Calculated properties

## PtPd2Zr (Cmcm, No. 63)
r2SCAN results
net magnetic moment μ: 0.0 μ_B/atom

## Ti9GaMg2N12 (P-3m1, No. 164)
r2SCAN results
net magnetic moment μ: 0.0 μ_B/atom

## VPbO3 (Imma, No. 74)
r2SCAN+U results
net magnetic moment μ: 0.0 μ_B/atom

## RbMoSbO6 (Ima2)
r2SCAN results
net magnetic moment μ: 0.0 μ_B/atom

## Ti4Lu3LaO14 (R32, No. 155)
PBEsol results
net magnetic moment μ: 0.0 μ_B/atom

## SnHg2 (P-3m1, No. 164)
r2SCAN+rVV10 results
net magnetic moment μ: 0.0 μ_B/atom

## Zn3BaO4 (Cmc2_1, No. 36)
HSEsol results
net magnetic moment μ: 0.0 μ_B/atom

## RbInIBr (Pnma)
HSE06+D3 results
net magnetic moment μ: 0.0 μ_B/atom

## BiNaTeSe (R-3m, No. 166)
r2SCAN+rVV10 results
net magnetic moment μ: 0.0 μ_B/atom

## WTiBaO6 (Pmc2_1, No. 26)
r2SCAN+rVV10 results
net magnetic moment μ: 0.0 μ_B/atom

## InSc3O6 (Pcca, No. 54)
r2SCAN results
net magnetic moment μ: 0.0 μ_B/atom

## YCsO2 (P6_3/mmc, No. 194)
r2SCAN0 results
net magnetic moment μ: 0.0 μ_B/atom